Simulation summary

Task: estimate the DFT (r2SCAN) result for the (101) surface of Ti4TaC4 (space group I4/m) (ending in Ti over C and Ti).
Answer: surface energy 2.75 J/m²

Task: estimate the r2SCAN+U result for the (101) surface of triclinic MgV$_4$O$_{10}$·4H$_2$O (space group P-1, triclinic) (outermost layer OH, subsurface H).
Answer: surface energy 0.46 J/m²

Q: What does DFT (r2SCAN) give for the (10-10) surface of hexagonal TmRhSn (space group P-62m, hexagonal) (outermost layer Tm, subsurface Rh)?
A: The surface energy is 1.46 J/m².

Task: estimate the r2SCAN+rVV10 result for the (11-20) surface of rhombohedral HgCdTeSe (space group R3m, rhombohedral) (outermost layer HgCdTeSe, subsurface HgCdTeSe).
Answer: surface energy 0.32 J/m²

Q: What does DFT (r2SCAN) give for the (100) surface of orthorhombic La$_3$NS$_3$ (space group Pnma, orthorhombic) (outermost layer LaS, subsurface S)?
A: The surface energy is 0.45 J/m².

Task: estimate the r2SCAN+rVV10 result for the (100) surface of monoclinic ZrCl$_4$ (space group P2/c, monoclinic) (outermost layer Cl, subsurface Cl and Zr).
Answer: surface energy 0.10 J/m²

Q: What does DFT (r2SCAN) give for the (01-12) surface of NiIr2F9 (space group P321) (ending in half a plane of NiF over F)?
A: The surface energy is 0.68 J/m².

Q: What does DFT (r2SCAN) give for the (110) surface of orthorhombic SrLaGa$_3$ (space group Cmcm, orthorhombic) (outermost layer La, subsurface Sr)?
A: The surface energy is 1.06 J/m².